compound; space group; functional; remark; ΔH_mix relative to La2MnCoSn2 (P-4m2) and La2MnFeSn2 (P-4m2) [meV/atom]
CoFeLa4Mn2Sn4; I-42m; MACE-MPA-0 (machine-learned potential); doubtful: the cell and its end members may not have kept one structure; -5.584